Calculated properties

- the aqueous equilibrium [Hf(OH)4(H2O)2] + C3H7NO3 ⇌ [Hf(C3H6NO3)(OH)3(H2O)] + 2 H2O, ligand, in any protonation state: L-serinate: r²SCAN-D4/SMD//B3LYP-D4 with no outer waters (remark: not checked against measurements, and ωB97M-V/SMD's mean absolute error on binding constants is 9.3 log units) log K_eq at 25 °C 3.4
- atomic I adsorbed on Ru(0001) precovered with 1.9 (Cp) per nm², 1.59 nm² cell: rev-vdW-DF2 Bader net charge Q_ads -0.23 e, ΔWF on adsorption -0.09 eV, highest adsorbate normal-mode frequency (harmonic approximation) 122 cm⁻¹
- SiC (P6₃mc, #186), substitutional P on the C site at the Si core of the basal 90° Shockley partial dislocation, 4H polytype, Burgers vector 1/3⟨1-100⟩, line along ⟨11-20⟩, glide plane (0001), core structure: glide set, with the double-period reconstruction, one defect per 12.3 Å of line: r²SCAN (remark: this method missed its lab check in Si) defect–dislocation interaction energy at defect charge q = +1, with attraction counted as positive 1.65 eV
- (0001)-oriented hexagonal La₂O₃ with a hydroxylated surface (OH coverage: 10.0 nm⁻²), band of the O-H stretch of weakly hydrogen-bonded OH bonded to three La (one mode per cell) at the reacting site after the step O-H* + SiMe3(NMe2) → O-SiMe3* + HNMe2, 1.2 nm² surface cell: rev-vdW-DF2 (remark: one of several forms of this termination; the product may have lower forms) mean bond length ⟨r⟩ of the stretching bonds 0.973 Å
- surface step [Al(C₂H₅)(acac)]_ads → [Al(C₂H₅)]_ads + [acac]_ads on the Al/Ru-terminated (110) facet of RuAl, acac: acetylacetonate: RPBE//rev-vdW-DF2 (remark: this method puts whole depositions too far uphill) ΔE_r (each adsorbed species calculated separately) 0.28 eV
- HfO₂/SiO₂ on strained Si₀.₇₅Ge₀.₂₅(001) with the in-plane lattice constant of Si, Si atom (bonded to 2 O at 1.62 to 1.63 Å and 2 Ge at 2.36 Å; bonded to the added O; 0.4 Å into the Si0.75Ge0.25 from the Si0.75Ge0.25/SiO2 interface at the channel's lower face) at a Si dangling bond (backed by two Ge and one O) with added OH (charge 0; 0.4 Å into the amorphous SiO2 from the Si0.75Ge0.25/SiO2 interface at the channel's lower face) in a stack: PBEsol ΔSCF on HSE06 geometries (remark: atoms' shifts narrowly missed their lab check; one small model of the interface; the alloy is an ordered stand-in; the frozen core made Si's shifts 12% too large in test molecules) shift in the silicon 2p core-electron binding energy from its mean inside the pristine Si₀.₇₅Ge₀.₂₅ 1.40 eV, Si 2p binding energy shift due to initial-state effects, relative to the line averaged over the Si₀.₇₅Ge₀.₂₅ interior before the defect is introduced 0.70 eV, Si 2p core-level shift due to final-state screening, measured from the interior average of the Si₀.₇₅Ge₀.₂₅ with the defect absent 0.70 eV
- gaseous AsH(SiH3), name: hydrido(silyl)arsenic: binary-encounter-Bethe (BEB) theory on G0W0 levels//ωB97X-D3(BJ) (remark: not checked against measurements) rate coefficient for ionization by electron impact (Maxwell–Boltzmann distribution, k_BT_e = 2 eV) 4.1e-16 m³/s, rate coefficient for ionization by electron impact (Maxwell–Boltzmann distribution, k_BT_e = 3 eV) 3.1e-15 m³/s, rate coefficient for ionization by electron impact (Maxwell–Boltzmann distribution, k_BT_e = 5 eV) 1.8e-14 m³/s, rate coefficient for ionization by electron impact (Maxwell–Boltzmann distribution, k_BT_e = 10 eV) 8.2e-14 m³/s
- 4-layer GaSe with AbbA CaaC AbbA BccB stacking, stacking listed bottom to top, anions in uppercase: DFT-LDA (remark: not checked against measurements) interplanar spacing across the van der Waals gap between layers 1 and 2 from the bottom 3.099 Å, interplanar spacing across the van der Waals gap between layers 2 and 3 from the bottom 3.097 Å, interplanar spacing across the van der Waals gap between layers 3 and 4 from the bottom 3.098 Å
- gallium zinc oxide (amorphous, 2 Ga per 1 Zn), O atom (of those within 4 Å) whose 1s level changes most at an O vacancy (charge +2): LAK with a full core hole on r²SCAN geometries (remark: such values missed their lab check; a learned potential made the glass; some sites include a lasting rearrangement of the glass) site-matched ΔE_0 of the O K edge onset relative to the pristine host, averaged over 9 sites bonded to 3 Ga 0.26 eV, O K-edge XANES onset energy shift with respect to the same atom in the defect-free host, averaged over the 3 sites where the absorber is bonded to 3 Ga and 1 Zn -0.62 eV, O K-edge XANES onset energy shift with respect to the same atom in the defect-free host, averaged over the 3 sites where the absorber is bonded to 1 Ga and 3 Zn 0.09 eV, O K-edge absorption centroid shift relative to the same atom without the defect, averaged over 34 sites -0.16 eV, O K-edge absorption centroid shift relative to the same atom without the defect, minimum over 34 sites -0.99 eV, first-moment (centroid) shift ΔE of the O K-edge absorption versus the same atom in the defect-free host, highest of 34 sites 0.62 eV
- bixbyite In₂O₃ (Ia3̄, #206), nitrogen-titanium pair (N_O–Ti_In), net charge 0, at the In lattice position having 6 O atoms 2.13 to 2.23 Å away: r²SCAN (remark: such values missed their lab check, which had only other elements) initial-state In 3d BE shift vs. pristine bulk (one atom, 2.6 Å from defect center) -0.09 eV, initial-state In 3d BE shift vs. the perfect crystal (avg. of 2 atoms, 2.9 Å from defect center) -0.10 eV, initial-state In 3d BE shift vs. pristine bulk (one atom, 3.6 Å from defect center) 0.05 eV, initial-state In 3d BE shift vs. pristine bulk (one atom, 3.9 Å from defect center) 0.10 eV
- cubic Y2O3 (Ia-3), Fe on Y's site, charge 0, spin 5/2, on the Y site with 6 O at a mean 2.28 Å, about S6 symmetry, nucleus: Y with 6 O at 2.24 to 2.34 Å, 3.97 Å from the atom with the most spin, mean of 6 alike: r²SCAN on HSE06 geometries spin density integrated over the atom's Voronoi cell 0.004 electrons
- amorphous HfO₂ film with Ti₃AlC(001) top and bottom electrodes, O atom (bonded to 1 Ti at 2.00 Å and 2 Hf at 2.00 to 2.04 Å; 4.1 Å from the defect's centre; 2.0 Å into the amorphous HfO2 from the electrode's outer plane) at a C vacancy (2.0 Å into the electrode from the electrode's outer plane) in a stack: LAK ΔSCF on r²SCAN geometries (remark: atoms' shifts narrowly missed their lab check; one small model of the interface; the stack's own moments are left out; the oxide's binding energies are probably too high) O 1s core-electron binding energy (CEBE) from the Fermi level, with one-line calibration to experiment 530.74 eV
- N vacancy with added OH near the interface of Si3N4 on the polar faces of GaN, interface 1 between GaN (Ga face, (0001)) and amorphous Si₃N₄, 1.2 Å into the Si₃N₄: HISS (remark: one site in one model; the passivant doesn't stay bonded at the defect; the same calculation in HSE06 missed its lab check) E(+2/0) − E_V, with E_V of GaN 2.79 eV
- transition-state structure for O diffusing into CoAl(110) (Al/Co termination), 4.4 oxygen adatoms per square nanometer (3 per cell), all left on the surface but the most weakly bound, which is between its best surface site and its best buried site no deeper than 2.15 Å: rev-vdW-DF2 (remark: the saddle leads to a state with another adatom moved) vertical position of O above the clean surface's outermost atoms -0.51 Å, O–Co NN distance 1.85 Å, O–Al NN distance 1.86 Å, shortest distance from this oxygen atom to another oxygen atom of the layer 2.44 Å, Bader charge of the oxygen atom -1.42 e
- wurtzite BeO (P6₃mc, #186), missing oxygen atom, M_tot = 0 μ_B at q = +2, M_tot = 1 μ_B at q = +1: HISS (remark: such values missed their lab check) 0 K emission peak width (FWHM) for capture of a CBM electron by the +2 charge state 0.91 eV, emission FWHM at 0 K for hole capture in charge state +1 0.98 eV
- substitutional N on an O site near the amorphous SiO₂/amorphous InGaZnO₄ interface, 0.3 Å into the amorphous SiO2 from interface 1, at a site bonded to 1 In + 1 Si + 1 Zn, Fermi level at the VBM of amorphous InGaZnO4, against N2 molecules and O2 molecules: HISS (remark: one site in one model; not checked against measurements) formation energy (q = 0) 5.03 eV
- a-InGaZnO (In:Ga:Zn = 1:4:1), Ga atom (bonded to 4 O; 2.81 Å from the defect) at interstitial H (charge -1; as a hydroxyl; nearest metals Zn at 2.3 Å, Ga at 2.3 Å, In at 2.5 Å, Ga at 2.8 Å and Ga at 3.0 Å): r²SCAN (remark: not checked against measurements; a learned potential made the glass; metals trap two of the electrons, and in HSE06 such forms are almost never as stable as charge +1; without the cell's charged background, about 0.2 eV higher per unit of positive charge; with the core hole its sign may differ) initial-state Ga 1s core-level shift (CLS) from the mean Ga binding energy in the defect-free film -0.06 eV, ΔE_B(Ga 1s, initial state) with respect to the same site in the defect-free cell -0.17 eV
- freestanding MgO thin film with (100) surfaces and 8 cation layers derived from the Fm-3m rocksalt structure, 2×2 slab, coverage of 4 HF per 35 Å² on each face: one-shot HSE06 on r²SCAN+rVV10 orbitals and geometries (remark: not checked against measurements) surface formation energy (mean of both faces, relative to the crystal and free HF at 0 K) -1.85 J/m², excess energy over bulk rock salt (Fm-3m) and free HF at 0 K -253.5 meV per cation, ΔE per adsorbed HF with respect to the clean film (negative when adsorption is favored) -1.550 eV
- the reaction NbI5* → NbI4* + I* on Si-terminated NbSi2(10-12) precovered with 6.5 CH3 per nm², 1.53 nm² cell: r²SCAN+rVV10//rev-vdW-DF2 (remark: the same calculation in rev-vdW-DF2 missed its lab check on clean surfaces' barriers; the barrier may be far too high, as the path may not begin at the reactant's lowest pose; the surface itself rearranges; the layer rearranges into a higher form than its reference, and a lower one may exist; may include a further rebuilding of the surface) apparent activation energy relative to the gas-phase reactant 0.97 eV
- aqueous conversion of [Bi(C3H4N2)2(H2O)6]³⁺ (dodecahedral, singlet, ligand bound by 2 ring N, protonated at ring N ×2) to [Bi(C3H4N2)2(H2O)4]³⁺ (pentagonal pyramidal, singlet, ligand bound by 2 ring N, protonated at ring N ×2), balanced by liquid water; ligand, in any protonation state: imidazole: LC-ωPBE-D3(BJ)/SMD//B3LYP-D4 with no outer waters (remark: not checked against measurements) standard Gibbs free energy change at 25 °C -9.9 kJ/mol
- model structure 2 for the SiO₂-on-Si(111) system, O dangling bond (backed by one Si) (charge -1; 0.8 Å into the amorphous SiO2 from the interface; nearest its centre are O at 0.0 Å, Si at 1.5 Å and O at 3.0 Å) in a stack: PBEsol on HSE06 geometries (remark: atoms' shifts narrowly missed their lab check; one small model of the interface) defect-induced initial-state O 1s binding-energy shift averaged over 2 atoms 3.4 Å from the defect center -0.39 eV, initial-state Si 2p binding energy shift due to the defect, for a single atom 3.7 Å from the defect centre -0.34 eV, initial-state ΔBE(O 1s) due to the defect (single atom, lower ΔBE of 2 site types 3.8 Å from defect center) -0.51 eV, mean initial-state O 1s core-electron binding energy shift (ΔCEBE) induced by the defect on 2 atoms lying 3.8 Å from its centre, the higher in value of 2 classes at that radius -0.36 eV, initial-state Si 2p binding energy shift due to the defect, for a single atom 4.0 Å from the defect centre -0.37 eV, initial-state O 1s binding energy shift due to the defect, for a single atom 4.1 Å from the defect centre -0.33 eV
- the reaction SiH2Cl* → SiH2* + Cl* on Si/Ti-terminated Ti5Si3(0001): harmonic transition-state theory on r²SCAN+rVV10//rev-vdW-DF2 (remark: the same calculation in rev-vdW-DF2 missed its lab check on barriers; run without spin, with rev-vdW-DF2's change with spin added; the program warned about an electronic state; the barrier may be too low, as DFT didn't follow the whole path) log10 of the forward rate constant in s⁻¹ at 200 °C 6.8, log10 of the forward rate constant in s⁻¹ at 300 °C 7.8, log10 of the forward rate constant in s⁻¹ at 400 °C 8.5, log10 of the reverse rate constant in s⁻¹ at 300 °C, per site at unit coverages -1.4
- amorphous HfO2 with 6.7 OH per nm², then modified (added HCl: 6.7 per nm²), recoil ejection of H3O from the surface, kick along the outward normal to the group H3O as a whole, which has no covalent bonds to the surface and whose O lies 0.41 Å below the highest atom, 1.19 nm² cell at 0 K: r²SCAN molecular dynamics (remark: not checked against measurements; a learned potential made the glass) estimated outward kinetic energy of the ejected H₂O after a recoil of 3.741 eV 0.11 eV, estimated outward kinetic energy of the ejected H₃O after a recoil of 7.895 eV 0.26 eV, estimated outward kinetic energy of the ejected H₃O after a recoil of 9.681 eV 2.31 eV
- GaN, fluorine-iron pair (F_N–Fe_Ga), charge +2, spin 5/2, about Cs symmetry, nucleus: Ga with 4 N at 1.93 to 1.96 Å, 3.2 Å from the atom with the most spin, mean of 2 alike, the lower in isotropic coupling's size of 2 such: PBEsol on HSE06 geometries ⁶⁹Ga quadrupole coupling constant -8.64 MHz, spin density integrated over the atom's Voronoi cell 0.016 electrons
- amorphous In-Ga oxide (In:Ga = 3:1), In atom (with a share of the trapped electrons; neighbours O at 2.12, 2.14, 2.17, 2.23 and 2.24 Å; nearest metal In at 2.95 Å; 2.17 Å from the defect) at an O vacancy with one H 2.6 Å away (charge -1; as H on metal; the missing O was bonded to 3 In; the metals nearest to the vacant site are In at 1.6 Å, In at 2.2 Å, In at 2.5 Å, In at 2.8 Å and Ga at 3.0 Å): HSE06 ΔSCF on r²SCAN geometries (remark: not checked against measurements; a learned potential made the glass; it may ionize in a larger cell; metals trap two of the electrons, and in HSE06 such forms are almost never as stable as charge +1; without the cell's charged background, about 0.2 eV higher per unit of positive charge) In 3d XPS binding energy shift vs. the mean over In atoms in the defect-free film -0.44 eV
- monoclinic ZrO₂, carbon-chlorine pair (C_O–Cl_O), -2 charge state, spin-1/2, at O sites with 4 and 3 Zr neighbors at average distances of 2.21 and 2.09 Å respectively, near-C1 symmetry: PBEsol on HSE06 geometries total spin population on the C atoms 0.00 electrons, total spin population on the Cl atoms 0.01 electrons, total spin population on the O atoms 0.30 electrons, total spin population on the Zr atoms 0.68 electrons
- RhSi (Pnma), dissolved V, rich limits set by the pure elements or spontaneous vacancies, ignoring other compounds: RPBE on r²SCAN geometries (remark: not checked against measurements) Rh-rich equilibrium activation enthalpy of interstitial diffusion, with its most stable site as the zero of energy 3.17 eV, Si-rich equilibrium activation enthalpy of interstitial diffusion, with its most stable site as the zero of energy 3.79 eV
- amorphous In-Ga-Zn oxide (In:Ga:Zn = 3:2:1), O atom (bonded to 3 In at 2.07 to 2.15 Å), defect-free, quenched sample 3: HSE06 on r²SCAN geometries (remark: such values missed their lab check; a learned potential made the glass) ¹⁷O NMR quadrupolar coupling parameter C_Q 4.46 MHz
- a single Co adatom on two layers of pseudomorphic Ti on Ta(110): transition-state theory on r²SCAN+rVV10 with PBEsol's prefactor (remark: not checked against measurements; functionals disagree on its spin; the added element's arrangement is assumed; the prefactor is assumed, and may be tenfold off) k_ex per path, adatom ↔ surface atom (T = 25 °C) 0.15 s⁻¹, k_ex per path, adatom ↔ surface atom (T = 100 °C) 66 s⁻¹, k_ex per path, adatom ↔ surface atom (T = 250 °C) 70000 s⁻¹, k_ex per path, adatom ↔ surface atom (T = 400 °C) 3.3e+06 s⁻¹
- Ag at the Σ3 (112)[1-10] symmetric tilt grain boundary in fcc Ir, substituting for Ir, 1.38 solute atoms per nm²: r²SCAN + Landauer transport (remark: this method missed its lab check on pure metals' clean boundaries; may not be converged) RA_doped − RA_clean 0.012 fΩ m², RA 0.586 fΩ m², average probability of electron reflection 53.9 %, Landauer conductance per unit cross-sectional area 0.9193 ×10¹⁵ S/m²
- AlN, lithium-titanium pair (Li_Al–Ti_Al), charge -1, atom: Ti with 4 N at 1.83 to 1.99 Å, part of the defect: HSE06 ΔSCF on r²SCAN geometries (remark: such values missed their lab check, which had only other elements) ΔE_B(Ti 2p) relative to Ti_Al (q = +1) -1.25 eV
- indium gallium oxide (amorphous, 2 In per 1 Ga), In atom (with a share of the trapped electrons; neighbours O at 2.05, 2.25 and 2.35 Å; H at 2.23 Å; nearest metal In at 2.91 Å; 1.71 Å from the defect) at an O vacancy with one H 2.6 Å away (charge -1; as H on metal; the missing O was bonded to 3 In and 1 Ga; the metals nearest to the vacant site are In at 1.7 Å, Ga at 2.2 Å, In at 2.2 Å, Ga at 2.5 Å and Ga at 3.5 Å): LAK ΔSCF on r²SCAN geometries (remark: not checked against measurements; a learned potential made the glass; metals trap two of the electrons, and in HSE06 such forms are almost never as stable as charge +1; without the cell's charged background, about 0.2 eV higher per unit of positive charge) In 3d XPS binding energy shift vs. the mean over In atoms in the defect-free film -0.13 eV